DFT results

* α-alumina, H–Ca complex (Hᵢ–Ca_Al), charge +2, spin 1, about C1 symmetry, nucleus: H with 1 O at 0.99 Å, part of the defect, 6.44 Å from the atom with the most spin: r²SCAN on HSE06 geometries isotropic ¹H hyperfine coupling a 0.14 MHz, axial ¹H hyperfine coupling b (A∥ = a + 2b) 0.47 MHz, net spin on the atom (in its Voronoi cell) 0.000 electrons
* zinc-blende SiGe, vacancy–P complex (VGe–PSi), atomically ordered alloy, net magnetization 1 μB/cell (q = 0), 0 μB/cell (q = -1): HISS (remark: the same atoms are lower as another defect) mass-weighted displacement ΔQ between the charge states (0/-1) 5.82 amu^½ Å, largest displacement of an atom between the charge states (0/-1) 0.56 Å
* O(2×1)/Mo(110) with threefold-hollow adsorption at θ_O = 0.5, C atom (in C13H17HfO; bonded to 3 H and O) of reacted Hf(MeCp)2Me(OMe) (split into C13H17HfO (on Mo and O) and CH3 (on Mo)), adsorbed at an areal density of 0.55/nm²: r²SCAN ΔSCF on r²SCAN+rVV10 geometries (remark: not checked against measurements; other products may be lower) core-level C 1s binding-energy shift (relative to C bonded to 3 H and O in gaseous Hf(MeCp)2Me(OMe), after adding the adsorbate-free surface's work function) -0.46 eV, initial-state part of the C 1s shift (relative to C bonded to 3 H and O in gaseous Hf(MeCp)2Me(OMe), after adding the adsorbate-free surface's work function) 1.53 eV, final-state (screening) part of the C 1s shift (relative to C bonded to 3 H and O in gaseous Hf(MeCp)2Me(OMe), after adding the adsorbate-free surface's work function) -1.99 eV
* gas-phase reaction V(SiH3)Cl3 → VCl3 + SiH3: a collision-limit estimate on ωB97M(2)//PBE0-D3(BJ) (remark: not checked against measurements) log10 of an upper bound on the high-pressure rate constant in s⁻¹ (200 °C) 0.9, log10 of an upper bound on the high-pressure rate constant in s⁻¹ (300 °C) 3.9, log10 of an upper bound on the high-pressure rate constant in s⁻¹ (400 °C) 6.0
* Pt2Si (I4/mmm), free-standing 0.77 nm diameter [001] nanowire, 18 atoms per repeat, as Pt12Si6: PBEsol on rescaled r²SCAN geometries (remark: this method missed its lab check on elements' work functions; run without spin, though it may be magnetic) work function 4.93 eV
* beta-Ga2O3 (C2/m), K on Ga's site, charge -1, spin 1/2, on the Ga site with 6 O at a mean 2.00 Å, about C1 symmetry, nucleus: Ga with 6 O at 1.93 to 2.08 Å, 3.26 Å from the atom with the most spin: PBEsol on HSE06 geometries (remark: this charge is never the stable one; the isotropic part lacks core polarization) isotropic ⁶⁹Ga hyperfine coupling a -16.8 MHz, axial ⁶⁹Ga hyperfine coupling b (A∥ = a + 2b) 0.29 MHz
* wurtzite GaN (P63mc), vacancy of Ga next to interstitial F, net spin 2 μB at charge 0 and 1 μB at charge -1: DD-r²SCAN (remark: the same atoms are lower as another defect; the spin is unsure) mass-weighted displacement ΔQ between the charge states (0/-1) 1.97 amu^½ Å, largest displacement of an atom between the charge states (0/-1) 0.22 Å
* hydroxylated monoclinic HfO₂(-111) surface (2.3 terminal OH/nm², 2.3 bridging OH/nm²), Al atom (in C3H8AlO2; bonded to 2 O, and to 2 O of the surface) of the adsorbed product of the step O-AlMe(OiPr)* + H2O → O-Al(OH)(OiPr)* + CH4 (earlier: AlMe2(OiPr) monomer binds at O-H and loses Me as CH4), adsorbed at an areal density of 0.76/nm²: PBEsol ΔSCF on r²SCAN+rVV10 geometries (remark: its lab check passed, but had no case like this; its calibration, in a metal, may not carry over; the product may have lower forms) core-level Al 2p3/2 binding energy (from the vacuum level of the adsorbate-free surface, calibrated to one measured line) 78.80 eV